Calculated properties

Compound	Symmetry	Case	Method	Remark	Work function [eV]
hexagonal N₃Ta₂W	P-6m2	(11-20) face, 5.8 Å slab	PBEsol	-	4.51
cubic BCo₆Sn₂	Fm-3m	(111) face, 4.3 Å slab	PBEsol	-	4.79
trigonal Pt₂RhRu₃	P3m1	(11-20) face, 8.1 Å slab	LDA	-	5.17
monoclinic N₆TiY₅	C2/m	(010) face, 15.1 Å slab	r²SCAN	-	2.78
cubic neptunium monoselenide	Fm-3m	(001) face, 11.4 Å slab	r²SCAN	-	2.70
Ba3Pd3Cu	-	(001) film, about 15 Å thick (on the ordered crystal's own axes), with Zn for the outermost Pd	r²SCAN	-	2.54
tetragonal Hf₂Nb₂Zn	I4/mmm	(110) face, 4.7 Å slab	PBEsol	-	4.45
VRh3	Pm-3m	(311) surface, 6.8 Å film	r²SCAN+D3(BJ)	-	4.46
tetragonal GaPt₃	I4/mcm	(101) face, 11.2 Å slab	HSE06	-	5.13
ordered PtS₁.₅Se₀.₅	-	Cl-on-S substitution (site 3 of 3) in a sheet, sublattice concentration 1/18	PBEsol	doubtful	4.91
MgScHf	P4/nmm	(100) surface, 6.3 Å film	BEEF-vdW	-	3.59
orthorhombic AlNY₃	Cmcm	(110) face, 13.6 Å slab	LDA	-	2.92
Mg3Y2Au4	-	(10-10) film, about 8 Å thick (on the ordered crystal's own axes), with Cu for the outermost Au	HSE06	-	3.31
monoclinic Cu₂Te₃Ti	P2₁/m	sheet, 1L	r²SCAN+D3(BJ)	-	4.48
Cu8In	I4/mmm	(100) surface, 15.5 Å film	PBEsol	-	4.42
TiCoNiZn	I-4m2	(100) surface, 3.8 Å film	r²SCAN	-	4.24